Calculated properties

ωB97X-D3(BJ) predicts that the transition state of the gas-phase reaction CoCp(CO)2 + Si(OCH3)(OSiH3)3 → Co(CH3O)(CO)2 + Si(OSiH3)3(cyclo[CHCHCHCHCH]) (triplet path, step 2 of 2; second reactant: a molecular model of a methoxy group; surface modeled: silica) has a magnitude of the imaginary frequency of 47 cm-1, a total Hirshfeld charge on the first reactant's atoms of 0.31 e and a net spin population on the first reactant's atoms of 1.89.
ωB97X-D3(BJ) predicts that the transition state of the gas-phase ligand exchange B(CH3)3 + SiH3N(CH3)2 → B(CH3)2(N(CH3)2) + SiH3CH3 (reaction path with spin multiplicity 1) has a magnitude of the imaginary frequency of 388 cm-1, a B-Si distance (additional bond between the two reactants) of 2.49 Å, a B-Si Mayer bond order (additional bond between the two reactants) of 0.17 and a total Hirshfeld charge on the first reactant's atoms of -0.08 e.
ωB97X-D3(BJ) predicts that the transition state of the gas-phase protolysis Pt(CH3)3Cp + CH3SH → Pt(CH3S)(CH3)2Cp + CH4 (singlet path) has a magnitude of the imaginary frequency of 1221 cm-1, a Pt-H distance (additional bond between the two reactants) of 1.87 Å, a Pt-H Mayer bond order (additional bond between the two reactants) of 0.14 and a total Hirshfeld charge on the first reactant's atoms of 0.08 e.
ωB97X-D3(BJ) gives the transition state of the gas-phase protolysis WO2Cl2 + PH3 → WO2(PH2)Cl + HCl (singlet path) a magnitude of the imaginary frequency of 735 cm-1 and a total Hirshfeld charge on the first reactant's atoms of -0.16 e.
ωB97X-D3(BJ) gives the transition state for the gas-phase protolysis reaction SiCl4 + CH3C(O)OH → SiCl3OC(CH3)(O) + HCl (reaction path with spin multiplicity 1) a magnitude of the imaginary frequency of 226 cm-1 and a total Hirshfeld charge on the first reactant's atoms of -0.24 e.
B3LYP-D4/C-PCM gives the first transition state in the aqueous cleavage of the In-O bond of In(OH)2(H2O)-OSn(OH)3 (a cluster model of an oxide of In, Ga, Zn or Sn, such as IGZO or ITO) by F⁻ (3 further explicit waters, etchant at 1 mol/L, a path on which the metal first binds the new group; at this point: In-F forms) a magnitude of the imaginary frequency of 93 cm-1.
ωB97X-D3(BJ) gives the transition state of the gas-phase reaction Hf(CH3)2Cp2 + HOSiH2OSiH2OH → Hf(OSiH2OSiH2OH)(CH3)Cp2 + CH4 (singlet path; path: direct proton transfer from the second OH; second reactant: a molecular model of a pair of neighbouring silanols; surface modeled: silica) a magnitude of the imaginary frequency of 515 cm-1, a C-H distance (additional bond between the two reactants) of 1.53 Å, a C-H Mayer bond order (additional bond between the two reactants) of 0.37 and a total Hirshfeld charge on the first reactant's atoms of 0.11 e.
ωB97X-D3(BJ) gives the gas-phase RhCl(PF3) + SiHCl3 → RhH(SiCl3)Cl(PF3) oxidative addition transition state (elementary step 2/2, S = 1 spin surface) a magnitude of the imaginary frequency of 371 cm-1, a total Hirshfeld charge on the first reactant's atoms of 0.08 e and a net spin population on the first reactant's atoms of 1.61.
ωB97X-D3(BJ) predicts that the transition state of the gas-phase silylation Rh(acac)(cod) + SiH2Cl2 → Rh(SiHCl2)(cod) + Hacac (singlet path, step 1 of 2; Hacac: acetylacetone (enol), acac: acetylacetonate, cod: 1,5-cyclooctadiene) has a magnitude of the imaginary frequency of 64 cm-1, a Rh-H distance (additional bond between the two reactants) of 1.91 Å, a Rh-H Mayer bond order (additional bond between the two reactants) of 0.22 and a total Hirshfeld charge on the first reactant's atoms of 0.09 e.
ωB97X-D3(BJ) predicts that the transition state of the gas-phase ligand metathesis of ZrF4 with BCl3 yielding ZrClF3 and BCl2F (singlet pathway, elementary step 2 of 2) has a magnitude of the imaginary frequency of 77 cm-1 and a total Hirshfeld charge on the first reactant's atoms of 0.06 e.
ωB97X-D3(BJ) predicts that the transition state for the gas-phase protolysis reaction Al(CH3)2Cl + HBr → Al(CH3)BrCl + CH4 (reaction path with spin multiplicity 1) has a magnitude of the imaginary frequency of 666 cm-1 and a total Hirshfeld charge on the first reactant's atoms of -0.08 e.
ωB97X-D3(BJ) predicts that the transition state of the gas-phase protolysis ZnH(C2H5) + H2 → ZnH2 + C2H6 (singlet path) has a magnitude of the imaginary frequency of 1587 cm-1, a Zn-H distance (additional bond between the two reactants) of 1.63 Å, a Zn-H Mayer bond order (additional bond between the two reactants) of 0.34 and a total Hirshfeld charge on the first reactant's atoms of 0.08 e.
ωB97X-D3(BJ) predicts that the transition state of the gas-phase ligand metathesis of MoO2F2 with TiCl4 yielding MoO2ClF and TiCl3F (singlet pathway, elementary step 2 of 2) has a magnitude of the imaginary frequency of 20 cm-1 and a total Hirshfeld charge on the first reactant's atoms of -0.05 e.
ωB97X-D3(BJ) predicts that the transition state of the gas-phase ligand exchange Ta((CH3)3CN)(N(CH3)2)3 + SiH2Cl2 → TaH((CH3)3CN)(N(CH3)2)2 + SiHCl2N(CH3)2 (singlet path) has a magnitude of the imaginary frequency of 147 cm-1 and a total Hirshfeld charge on the first reactant's atoms of 0.07 e.
ωB97X-D3(BJ) gives the transition state for the gas-phase protolysis reaction W(NH2)2F4 + NH3 → W(NH2)3F3 + HF (reaction path with spin multiplicity 1) a magnitude of the imaginary frequency of 149 cm-1 and a total Hirshfeld charge on the first reactant's atoms of -0.09 e.
ωB97X-D3(BJ) predicts that the gas-phase MoCl4 + H2S → MoH(SH)Cl4 oxidative addition transition state (reaction path with spin multiplicity 1) has a magnitude of the imaginary frequency of 188 cm-1 and a total Hirshfeld charge on the first reactant's atoms of -0.04 e.